When a neutral Cl vacancy in Rb$_{2}$AuCl (R-3m, #166) (28-atom cell) is calculated with r2SCAN+D4 (remark: doubtful: the moment doesn't fit the electron count, so bands are partly filled on this k-mesh), the net μ$_{spin}$ per cell is 0.750 μB and the largest atomic spin magnetic moment is 0.014 μB.